First-principles data

Cr3NiP2 (Pmc21) was studied in r2SCAN, where its average QTAIM charge of Cr equals 0.85 e, its average QTAIM charge of Ni equals -0.12 e and its average QTAIM charge of P equals -1.21 e.

LiBaAlF6 (P2_1/c) was studied in r2SCAN, where its average QTAIM charge of Li equals 0.91 e, its average QTAIM charge of Ba equals 1.77 e, its average QTAIM charge of Al equals 2.64 e and its average QTAIM charge of F equals -0.89 e.

YScPdAu (Amm2) was studied in r2SCAN, where its average QTAIM charge of Y equals 1.70 e, its average QTAIM charge of Sc equals 1.60 e, its average QTAIM charge of Pd equals -1.55 e and its average QTAIM charge of Au equals -1.75 e.

ZnAl2SiO6 (C2/c) was studied in r2SCAN, where its average QTAIM charge of Zn equals 1.35 e, its average QTAIM charge of Al equals 2.58 e, its average QTAIM charge of Si equals 3.35 e and its average QTAIM charge of O equals -1.64 e.

Within r2SCAN, InGa2Ge (R-3m) is found to have an average QTAIM charge of In of 0.27 e, an average QTAIM charge of Ga of 0.09 e and an average QTAIM charge of Ge of -0.45 e.

Rb3TlCe2Se6 (C2/m) was studied in r2SCAN+rVV10, where its average QTAIM charge of Rb equals 0.79 e, its average QTAIM charge of Tl equals 0.50 e, its average QTAIM charge of Ce equals 1.86 e and its average QTAIM charge of Se equals -1.10 e.

Sc4CoCu2Al (R-3m) was studied in r2SCAN, where its average QTAIM charge of Sc equals 1.43 e, its average QTAIM charge of Co equals -1.81 e, its average QTAIM charge of Cu equals -1.40 e and its average QTAIM charge of Al equals -1.11 e.

Within r2SCAN, MgNiGe2 (P4/nmm) is found to have an average QTAIM charge of Mg of 1.61 e, an average QTAIM charge of Ni of -0.77 e and an average QTAIM charge of Ge of -0.42 e.

MnZr4S8 (R-3m) was studied in r2SCAN, where its average QTAIM charge of Mn equals 1.28 e, its average QTAIM charge of Zr equals 2.07 e and its average QTAIM charge of S equals -1.20 e.

FeAu8 (I4/mmm) was studied in r2SCAN, where its average QTAIM charge of Fe equals 0.88 e and its average QTAIM charge of Au equals -0.11 e.

Within r2SCAN+rVV10, Ba5In2Sb6 (Pbam) is found to have an average QTAIM charge of Ba of 1.30 e, an average QTAIM charge of In of 0.32 e and an average QTAIM charge of Sb of -1.19 e.

La2Ag4Al5 (Immm) was studied in r2SCAN, where its average QTAIM charge of La equals 1.45 e, its average QTAIM charge of Ag equals -1.19 e and its average QTAIM charge of Al equals 0.37 e.

Within r2SCAN, Sc4SbPSe2 (P2/m) is found to have an average QTAIM charge of Sc of 1.63 e, an average QTAIM charge of Sb of -1.61 e, an average QTAIM charge of P of -1.96 e and an average QTAIM charge of Se of -1.47 e.

Rh3CuZn4 (I4/mmm) was studied in r2SCAN, where its average QTAIM charge of Rh equals -0.55 e, its average QTAIM charge of Cu equals 0.02 e and its average QTAIM charge of Zn equals 0.40 e.

RhClF8 (P-1) was studied in r2SCAN+rVV10, where its average QTAIM charge of Rh equals 2.27 e, its average QTAIM charge of Cl equals 1.44 e and its average QTAIM charge of F equals -0.46 e.

CsTl2Sn2Cl7 (Imm2) was studied in r2SCAN+rVV10, where its average QTAIM charge of Cs equals 0.90 e, its average QTAIM charge of Tl equals 0.73 e, its average QTAIM charge of Sn equals 1.30 e and its average QTAIM charge of Cl equals -0.71 e.

Within r2SCAN+rVV10, MnAuInTe3 (Cmcm) is found to have an average QTAIM charge of Mn of 0.94 e, an average QTAIM charge of Au of -0.38 e, an average QTAIM charge of In of 0.77 e and an average QTAIM charge of Te of -0.44 e.

Mn2Sb3O5I3 (P-1) was studied in r2SCAN+U+rVV10, where its average QTAIM charge of Mn equals 1.48 e, its average QTAIM charge of Sb equals 1.82 e, its average QTAIM charge of O equals -1.33 e and its average QTAIM charge of I equals -0.59 e.

Within r2SCAN+rVV10, Rb2LiVS4 (Fddd) is found to have an average QTAIM charge of Rb of 0.84 e, an average QTAIM charge of Li of 0.87 e, an average QTAIM charge of V of 1.60 e and an average QTAIM charge of S of -1.04 e.

Within r2SCAN, Mg2AgAu9 (P4/mmm) is found to have an average QTAIM charge of Mg of 1.65 e, an average QTAIM charge of Ag of 0.27 e and an average QTAIM charge of Au of -0.40 e.

LaIrPtGa2 (P4/nmm) was studied in r2SCAN, where its average QTAIM charge of La equals 1.68 e, its average QTAIM charge of Ir equals -1.06 e, its average QTAIM charge of Pt equals -1.51 e and its average QTAIM charge of Ga equals 0.45 e.

Within r2SCAN+rVV10, MnSeS (C2/m) is found to have an average QTAIM charge of Mn of 1.25 e, an average QTAIM charge of Se of -0.53 e and an average QTAIM charge of S of -0.72 e.

Cs2CaCu2Cl6 (C2/m) was studied in r2SCAN+rVV10, where its average QTAIM charge of Cs equals 0.88 e, its average QTAIM charge of Ca equals 1.57 e, its average QTAIM charge of Cu equals 0.59 e and its average QTAIM charge of Cl equals -0.75 e.

Within r2SCAN, Co4Ga3Ge (P4/mmm) is found to have an average QTAIM charge of Co of -0.27 e, an average QTAIM charge of Ga of 0.33 e and an average QTAIM charge of Ge of 0.11 e.